Calculations on Sn substituting for In, with extra H, close to the interface of amorphous Al2O3 with bixbyite-type In2O3(001) (6.6 Å from interface 1, on the bixbyite In2O3 side) with DFT (r2SCAN) (remark: one site in one model; shallow levels aren't counted) yield a lowest-energy charge state throughout the gap of In2O3 (bixbyite) of 2 e.